First-principles data

Crystal	Space group	System	Theory	Remark	Principal ¹⁷O hyperfine value (smallest in size) [MHz]	Principal ¹⁷O hyperfine value (middle in size) [MHz]	Principal ¹⁷O hyperfine value (largest in size) [MHz]	Core-polarization part of the isotropic ¹⁷O hyperfine coupling [MHz]
quartz (silicon dioxide)	P3<sub>2</sub>21	vanadium replacing silicon, charge -1, spin 1, about C2 symmetry, nucleus: O with 2 Si at 1.60 to 1.63 Å, 3.56 Å from the atom with the most spin, mean of 4 alike	HSE06	-	-0.08	-0.13	-0.79	0.01
m-hafnium dioxide	-	cobalt replacing hafnium (Co<sub>Hf</sub>), charge 0, spin 5/2, about C1 symmetry, nucleus: O with 2 Hf at 2.01 to 2.02 Å and 1 Co at 2.06 Å, 2.06 Å from the atom with the most spin	HSE06	a lower, rearranged state exists	-6.16	-7.00	-19.6	3.63
α-aluminium oxide	-	hydrogen–carbon complex (H<sub>i</sub>–C<sub>Al</sub>), charge -1, spin 1/2, about C1 symmetry, nucleus: O with 1 C at 1.42 Å and 3 Al at 1.93 to 2.02 Å, 1.42 Å from the atom with the most spin	HSE06	this charge is never the stable one	-12.1	-14.3	-47.7	6.67
HfZrO4	Pc	N on O's site next to a vacancy of O, polar orthorhombic phase, Hf and Zr in alternate (001) planes, charge 0, spin 1/2, on the O site with 1 Hf and 2 Zr at a mean 2.11 Å and the O site with 2 Hf and 2 Zr at a mean 2.19 Å, about C1 symmetry, nucleus: O with 2 Hf at 2.04 to 2.13 Å and 1 Zr at 2.16 Å, 3.19 Å from the atom with the most spin	HSE06	-	-8.70	-8.81	-20.4	2.86